According to r²SCAN+rVV10, the (110) surface of MgB4O7 (Pmn21) has a surface energy per unit area of 0.53 J m⁻². According to r2SCAN, a (210)-oriented surface of NaWO3 (Pm-3m) has a surface energy per unit area of 1.43 J m⁻². According to r²SCAN+U, a (121)-oriented surface of YMoO3 (Pnma) has a surface energy per unit area of 1.59 J m⁻². According to r2SCAN, the (10-11) surface of KNaTi2Te4 (P-3m1) has a surface energy per unit area of 0.29 J m⁻². According to r2SCAN, the (11-20) surface of BeCN2 (P63cm) has a surface energy per unit area of 0.87 J m⁻². At the r2SCAN level, the (110) surface of ScZrFe4 (F-43m) shows a surface energy per unit area of 2.38 J m⁻². At the r2SCAN level, the (110) surface of BiCr2O5 (P212121) shows a surface energy per unit area of 0.92 J m⁻². At the r2SCAN level, the (001) surface of Ba8Mn8O21 (C2) shows a surface energy per unit area of 1.08 J m⁻². According to r2SCAN, a (010)-oriented surface of NaBa2B17C (Cm) has a surface energy per unit area of 2.88 J m⁻². At the PBEsol level, a (10-10)-oriented surface of Sc2Mn3Fe (P63/mmc) shows a surface energy per unit area of 2.32 J m⁻². At the r²SCAN+rVV10 level, the (2-1-13) surface of NO2 (R-3) (remark: perhaps lowered by a distortion) shows a surface energy per unit area of 0.22 J m⁻². According to r2SCAN, a (10-12)-oriented surface of Mn3SiB (P-6m2) has a surface energy per unit area of 1.79 J m⁻².